Computed values

[PBEsol] ordered TiTa₀.₂₅Nb₀.₇₅Ru₂ (R-3m): bulk modulus = 247 GPa
[r²SCAN+SOC] V₃Mo₅N₈ (P2/m), Vac_N⁰ (site 2 of 4), 32-atom cell: density of states within about 0.4 eV of the Fermi level = 0.384 states/eV per atom
[PBEsol] Ti₂CoAl (R3m), (11-20) slab, 4.3 Å film: magnetic moment = 0.2 μB per atom
[PET-MAD-S 1.6 (machine-learned potential)] SnGe₄Si (Pm), Sb_Sn (next to 3 Ge and 1 Si), 1 in 4: substitution energy = 0.4 eV
[r2SCAN] ordered Sn₀.₅Si₂.₅N₄ (Pm), In_Si (site 5 of 5), 1 in 10: net spin moment of the cell = 0.998 μB, largest spin moment on one atom = 0.385 μB
[vdW-DF3-opt2] Hg3Zn2Te5 (C2) (remark: doubtful: it includes the strain energy of another functional's geometry): formation energy = -0.2 eV per atom
[PBEsol] NaIn₂I₃ (Immm): electron effective mass = 0.34 electron masses
[PBEsol+DMFT] CrIr₅ (P-62m), (10-10) slab, 4.1 Å film: largest lasting moment of a d shell in the paramagnet = 2.260 μB, largest instantaneous moment of a d shell = 2.912 μB